At the RPBE//rev-vdW-DF2 level, Al–Cl bond scission on Al-terminated RuAl(100) (*Al(CH3CH(CH2)CH3)Cl2 → *Al(CH3CH(CH2)CH3)Cl + *Cl) shows a transition-state energy relative to the adsorbed reactant of 0.37 eV and a saddle-point energy with respect to the gaseous reactant of -0.83 eV.
At the optB88-vdW//rev-vdW-DF2 level, the reaction Ir(C2H4)2(Cp)* → Ir(cyclo[CCHCHCHCH])(C2H4)2* + H* on Al/Ir-terminated IrAl(110) (remark: the same calculation in rev-vdW-DF2 missed its lab check) shows a transition-state energy relative to the adsorbed reactant of 0.16 eV and a saddle-point energy with respect to the gaseous reactant of -0.55 eV.
According to RPBE//rev-vdW-DF2, the dissociation of adsorbed SiF3I into adsorbed SiF3 and I on Ni/Si-terminated NiSi(010) (b < a < c setting) (remark: the reactant is unbound in this method, so this means little) has a transition-state energy relative to the adsorbed reactant of 0.42 eV.
At the rev-vdW-DF2 level, the reaction TiCp(NH)Cl3* → TiCpCl3* + NH* on N/Ti-terminated TiN(100) (remark: this method missed its lab check) shows a transition-state energy relative to the adsorbed reactant of 2.33 eV.
According to rev-vdW-DF2, the dissociation of adsorbed NH into adsorbed H and adsorbed N on the Si-terminated (111) surface of C54 TiSi2 (remark: this method missed its lab check) has a transition-state energy relative to the adsorbed reactant of 1.15 eV.
At the r²SCAN+rVV10//rev-vdW-DF2 level, CHCHCHCHC* -> CHCCHCHC* + H* on γ-TiAl(110) with Al termination (remark: the same calculation in rev-vdW-DF2 missed its lab check; the surface itself rearranges; the slab's lower magnetic state isn't used) shows a transition-state energy relative to the adsorbed reactant of 1.53 eV.
According to rev-vdW-DF2, BHBr* → BBr* + H* on W(110) (remark: this method missed its lab check) has a transition-state energy relative to the adsorbed reactant of 0.30 eV.
According to rev-vdW-DF2, SiF3I(ads) → SiF3(ads) + I(ads) on Si-terminated Mo3Si(110) (remark: this method missed its lab check) has a transition-state energy relative to the adsorbed reactant of 0.17 eV and a saddle-point energy with respect to the gaseous reactant of -0.33 eV.
According to r²SCAN+rVV10//rev-vdW-DF2, Mo(HI)(NH)I3* dissociation to Mo(NH)I3* + HI* on β-Mo2N(001) (Mo/N termination) (remark: the same calculation in rev-vdW-DF2 missed its lab check; the program warned about an electronic state; only an estimate, as no saddle converged) has a transition-state energy relative to the adsorbed reactant of 0.28 eV.
According to RPBE//rev-vdW-DF2, the dissociation step *CCO → *CO + *C on the (0001) facet of Co has a transition-state energy relative to the adsorbed reactant of 0.88 eV.
According to optB88-vdW//rev-vdW-DF2, the reaction NbHCp2* → NbH(Cp)* + (Cp)* on Si-terminated NbSi2(10-12) (remark: the same calculation in rev-vdW-DF2 missed its lab check; the barrier may be far too high, as the path may not begin at the reactant's lowest pose; the saddle is mainly another motion than the bond's breaking) has a transition-state energy relative to the adsorbed reactant of 1.30 eV.
According to RPBE//rev-vdW-DF2, breakdown of CCCCC already adsorbed on molybdenum (321) into CCC* and C2* has a transition-state energy relative to the adsorbed reactant of 0.57 eV.